| crystal | space group | system | method | remark | result |
|---|---|---|---|---|---|
| nitrogen-vacancy–hydrogen complex near the interface of Si3N4-capped polar Al0.25Ga0.75N | - | 1.2 Å into the amorphous Si3N4 from interface 1, the metal face, (0001), of Al0.25Ga0.75N against Si3N4 | HISS | one site in one model; a metastable level in HSE06; the passivant doesn't stay bonded at the defect; its depth differs with its charge; the same calculation in HSE06 missed its lab check | (+4/+3) charge transition level above the VBM of Al0.25Ga0.75N 1.22 eV; (+2/+1) charge transition level above the VBM of Al0.25Ga0.75N 2.78 eV |
| substitutionally Ga-doped Zn2SnO4 (P4122) (6.25% of Zn sites, 1.5×10²¹ cm⁻³) | - | periodic array of neutral dopants, site beside 6 O, at the undoped r2SCAN lattice, site symmetry 2, no spin-orbit coupling | TASK on r2SCAN geometries | not checked against measurements; another form is close in energy, and other methods may prefer it | Fermi level position with respect to the conduction band edge (EF − Ec) 1.294 eV |
| the reaction SiClN(CH3)2* → SiN(CH3)2* + Cl* on Ni/Si-terminated NiSi(010) (axes b < a < c) | - | - | harmonic transition-state theory on RPBE//rev-vdW-DF2 | - | log10(k1/s⁻¹), forward step, T = 200 °C 4.7; log10(k1/s⁻¹), forward step, T = 300 °C 6.2; log10(k1/s⁻¹), forward step, T = 400 °C 7.2; log₁₀(k_−1/s⁻¹), reverse step, per site with θ = 1 for each reacting adsorbate, T = 300 °C 7.4 |
| shorted metal-ferroelectric-metal structure of Pca2_1 HfO2(111) with Ru(0001) as top and bottom electrodes | - | 6 cation planes thick, hcp Ru strained to fit the film, abrupt single-domain model, polarization counted from cubic fluorite, polarized from bottom to top, with one O vacancy just above cation plane 5 from the bottom (by its place in the cubic fluorite), on a site that is fourfold in the bulk, one per 45 Å², neutral cell, planes counted from the interface that the polarization points away from | r2SCAN+rVV10 | not checked against measurements | average Bader charge of the cations in cation plane 1 2.56 e; average Bader charge of the cations in cation plane 2 2.66 e; average Bader charge of the cations in cation plane 3 2.66 e; average Bader charge of the cations in cation plane 4 2.66 e; average Bader charge of the cations in cation plane 5 2.63 e; average Bader charge of the cations in cation plane 6 2.38 e |
| amorphous In-Zn oxide (In:Zn = 1:5) | - | 12 O atoms (those within 4 Å of the defect) at an O vacancy (charge +2; the missing O was bonded to 4 Zn; nearest metals Zn at 2.0 Å, Zn at 2.1 Å, Zn at 2.3 Å, Zn at 2.5 Å and Zn at 3.3 Å) | r2SCAN meta-GGA | not checked against measurements; a learned potential made the glass; includes a lasting rearrangement of the glass; without the cell's charged background, about 0.2 eV higher per unit of positive charge | average initial-state O 1s core-level binding energy shift relative to the same atoms in the defect-free structure 0.19 eV |
| monoclinic hafnia | - | S-Ca pair (SO–CaHf), charge +1, spin 1/2, on the O site with 3 Hf at a mean 2.08 Å, about C1 symmetry, nucleus: O with 4 Hf at 2.12 to 2.28 Å, 2.82 Å from the atom with the most spin | HSE06 hybrid DFT | this charge is never the stable one | isotropic ¹⁷O HFCC -4.43 MHz; anisotropic part b of the ¹⁷O hyperfine interaction (A∥ = a_iso + 2b) -2.01 MHz; ¹⁷O quadrupole coupling constant -0.97 MHz; EFG asymmetry (Vxx − Vyy)/Vzz 0.46; site spin magnetisation (Voronoi-cell integration) 0.012 electrons; s-orbital spin population in the atom's PAW sphere 0.001 electrons |
| ZnO (zinc oxide) | No. 186 | wurtzite structure, under a constant hydrostatic pressure of 4 GPa, in tension along [0001], other stresses relaxed, stress and strain counted from the hydrostatic state | r2SCAN meta-GGA | - | lateral strain ε_lat parallel to [2-1-10] at 15% axial extension -4.4 %; lateral strain ε_lat parallel to [2-1-10] at 17.5% axial extension -4.8 %; lateral strain ε_lat parallel to [2-1-10] at 18.8% axial extension -4.7 %; lateral strain ε_lat parallel to [2-1-10] at 20% axial extension -4.6 %; lateral strain ε_lat parallel to [2-1-10] at 21.2% axial extension -4.2 %; lateral strain ε_lat parallel to [2-1-10] at 22.5% axial extension 0.5 % |
| reaction Sc(acac)3* → Sc(CH3C(O)CHC(CH2)O)(acac)2* + H* on Sc/Si-terminated ScSi(010) (axes c < a < b) | - | acac: acetylacetonate | optB88-vdW//rev-vdW-DF2 | this method puts whole depositions too far uphill | reaction energy at infinite separation of the adsorbed species -0.41 eV |
| nitrided SiO2/4H-SiC (polar faces) | - | N atom (bonded to 1 H at 1.02 Å and 3 Si at 1.87 to 1.94 Å; bonded to the added H; 1.0 Å into the 4H-SiC from the interface at the C face (000-1) of 4H-SiC) at interstitial H (charge +1; at the interface at the C face (000-1) of 4H-SiC) in a stack | HSE06 hybrid DFT | one small model of the interface | q_IAO(N) in the ground state -0.84 e |
| Cl interstitial in amorphous In-Ga-O (In:Ga = 1:2) | - | at a site where it rests at charge -1 as a chloride ion, with Cl bonded to Ga at 2.18 Å, Fermi level at the conduction band minimum, against ½Cl2 | HISS | a learned potential made the glass; not checked against measurements; one site in one model; includes a lasting rearrangement of the glass | ΔEf (charge -1) -1.29 eV |
| individual palladium atom on a bare (0001)-oriented alpha-Al2O3 substrate | - | - | r2SCAN+rVV10 | this method missed its lab check on barriers | lowest-barrier direction's hop activation energy 0.302 eV |
| diamond cubic silicon | - | Se-Au pair (SeSi–AuSi), charge 0, spin 1/2, about Cs symmetry, nucleus: Si with 4 Si at 2.36 to 2.37 Å, 3.79 Å from the atom with the most spin, mean of 2 alike | HSE06 hybrid DFT | sensitive to the k-mesh | site spin magnetisation (Voronoi-cell integration) 0.044 electrons; s-orbital spin population in the atom's PAW sphere 0.003 electrons; integrated p spin density inside the atomic PAW sphere 0.009 electrons; integrated d spin density inside the atomic PAW sphere 0.004 electrons |
| amorphous Nb2O5 | - | one H2O molecule | r2SCAN+rVV10 | not checked against measurements; a learned potential made the glass; for the intact gas, which may also react with the glass; in some cells one of the path's saddles is unconfirmed, so the barrier may be too low, or a lower path may be missing, or what the saddle joins is unconfirmed, or the barrier is only a lower bound for its path, or the energy may include a settling of the glass | median percolation barrier for permeation through 5 glass cells, each measured from the free gas 0.08 eV; ZPE-corrected Ea for permeation (energy maximum on the lowest-barrier route through the amorphous solid, relative to the free gaseous permeant, median of 5 cells) 0.19 eV |
| gaseous SiBr2Cl2 | - | - | ωB97X-D3(BJ) | - | electric dipole magnitude 0.11 D |
| bare Ru(0001) | - | Ru atom (bonded to 5 O, and to 2 Ru of the surface) of intact adsorbed Ru(acac)3, coverage 0.63 per nm² | r2SCAN ΔSCF on r2SCAN+rVV10 geometries | its lab check passed, but had no case like this; partly dissociated, with a bond stretched by over 18%; less sure for a transition metal in a compound | binding energy of the Ru 3d5/2 photoemission line (zero at the Fermi level, calibrated using one measured line) 280.62 eV; Ru 3d5/2 binding energy shift relative to the substrate peak 0.63 eV; Ru 3d5/2 CLS in the initial-state approximation, relative to the substrate peak 0.38 eV; final-state relaxation term in BE(Ru 3d5/2) − BE(substrate Ru 3d5/2) 0.25 eV |
| the reaction SiH2I2* → SiHI2* + H* on Ni-terminated δ-Ni2Si(100) (axes b < a < c) precovered with 2.9 CH2CHCH2 per nm² | - | 1.05 nm² cell | harmonic transition-state theory on optB88-vdW//rev-vdW-DF2 | the same calculation in rev-vdW-DF2 missed its lab check on clean surfaces' barriers; the layer rearranges into a higher form than its reference, and a lower one may exist | log₁₀(k_−1/s⁻¹), reverse step, per site with θ = 1 for each reacting adsorbate, T = 300 °C 10.7; log10 of the reactive sticking probability at 300 °C, assuming no blocking by the layer 0.0 |
| 4H-silicon carbide | - | S-Ge pair (SC–GeSi), on the hexagonal site of C and the hexagonal site of Si, net spin 1 μB at charge +1 and 0 μB at charge 0 | HISS | the pair isn't bound at some charges | configuration coordinate displacement ΔQ for the +1/0 transition 1.21 amu^½ Å; largest atom displacement on changing charge state, +1/0 0.17 Å |
| amorphous In-Ga-Zn oxide (In:Ga:Zn = 3:2:1) | - | O atom (bonded to 1 Ga and 3 Zn; 3.93 Å from the defect) at interstitial H (charge -1; as H on metal; nearest metals Zn at 1.7 Å, Zn at 1.8 Å, Ga at 3.1 Å, Zn at 3.1 Å and Ga at 3.2 Å) | LAK on r2SCAN geometries | such values missed their lab check; a learned potential made the glass; usually not the lowest form at this charge | ¹⁷O quadrupolar coupling constant C_Q -2.09 MHz |
| cubic yttria | - | interstitial O (O(i)), net spin 1 μB at charge -1 and 0 μB at charge -2 | HISS | one charge is never the lowest (negative U); the host also self-traps holes; such values missed their lab check | Eem for hole capture at q = -2 (vertical, if radiative) 0.70 eV; E_abs for hole photoemission to the valence band from q = -1 (vertical) 3.97 eV |
| cleavage of the Si-C bond in SiF3-C6H5 by aqueous OH⁻, a cluster model for as-deposited and plasma-treated low-k dielectrics | - | 3 further explicit waters, etchant at 1 mol/L, associative path | PBE0-D3(BJ)/SMD//B3LYP-D4 | this method missed its lab check | activation free energy at 25 °C (largest rise from the reactants or any earlier minimum) 126.9 kJ mol⁻¹; log10 of the pseudo-first-order Eyring rate constant per bond in s⁻¹ at 25 °C and 1 mol/L etchant -9.4 |
| HfBr4* + SiI3* → HfBr3* + SiBrI3* on Si-terminated HfSi(210), indexed in the b < c < a setting | - | - | rev-vdW-DF2 | this method missed its lab check; an adsorbate has partly split; close to its periodic image, so may depend on the cell's size; only an estimate, as no saddle converged; a reactant or product has no intact minimum | reaction barrier referenced to the separately adsorbed reactants 0.51 eV |
| Al replacing Si at the Σ3 (112)[1-10] symmetrical tilt grain boundary in C1 CoSi2 | - | one solute atom per 1.04 nm² | r2SCAN meta-GGA | not checked against measurements | solute segregation energy to the energetically preferred site from a substitutional site in bulk CoSi2 (negative if bound) -0.58 eV |
| Ta(110) with 0.8 Cl per nm² on its terrace | - | etch step *TaCl + *Cl → TaCl2(g) (the Ta is an adatom, and takes Cl from the terrace), 1.23 nm² cell | r2SCAN+rVV10 | not checked against measurements; a higher saddle may lie on the way | activation energy Ea 0.32 eV |
| chd* → cyclo[CH2CHCHCHCHCH]* + H* on Ir(111) at an Cl precoverage of 6.8 nm⁻² | - | 1.03 nm² cell, chd: 1,3-cyclohexadiene | harmonic transition-state theory on RPBE//rev-vdW-DF2 | the barrier may be too high, as the path starts above the reactants' lowest state; the layer rearranges into a higher form than its reference, and a lower one may exist; any barrier to entering the layer is left out; may be too fast, as any rise to the separated fragments isn't counted | log10 of the reactive sticking probability at 300 °C, assuming no blocking by the layer -22.1 |